Computed values

An In atom (bonded to 5 O at 2.04 to 2.26 Å) in amorphous In-Zn oxide (In:Zn = 2:1) (defect-free, quenched sample 5) was studied in r²SCAN (remark: such values missed their lab check, which had only other elements; a learned potential made the glass), where its indium-115 quadrupolar coupling C_Q equals 115 MHz and its EFG asymmetry parameter η equals 0.56.